DFT results

Within GGA-PBEsol, ordered Rb<sub>0.5</sub>K<sub>0.5</sub>SbS<sub>2</sub> (No. 5) is found to have an enthalpy of formation of -0.75 eV/atom.